{"compound": "tetragonal Ge3 Mo1 Si5 W3", "space_group": "P4mm", "system": "+2.4% biaxial strain in (001), no Poisson relaxation", "method": "WC", "mean density of states in a window of roughly ±0.4 eV centred on EF [states/eV per atom]": 0.171}
{"compound": "monoclinic H12 N6 O4 Pd1", "space_group": "C2/m", "system": "under biaxial strain of +1.2% in the (001) plane", "method": "rev-vdW-DF2", "mean density of states in a window of roughly ±0.4 eV centred on EF [states/eV per atom]": 0.247, "strain energy [meV/atom]": -0.132, "average in-plane stress (tensile positive) [GPa]": 0.482}
{"compound": "sigma-Ta2Al", "system": "+1% [110] uniaxial strain", "method": "r2SCAN meta-GGA", "mean density of states in a window of roughly ±0.4 eV centred on EF [states/eV per atom]": 0.574, "strain energy [meV/atom]": 1.435, "uniaxial tensile stress (negative in compression) [GPa]": 2.743}
{"compound": "monoclinic Ga8 Sc1 Ta1 Ti4", "space_group": "C2/m", "system": "-1% [001] uniaxial strain", "method": "DFT-LDA", "mean density of states in a window of roughly ±0.4 eV centred on EF [states/eV per atom]": 0.681}